Crystal  Case  Theory  Ionization energy [eV]
BGaNP  nanosheet  WC  5.44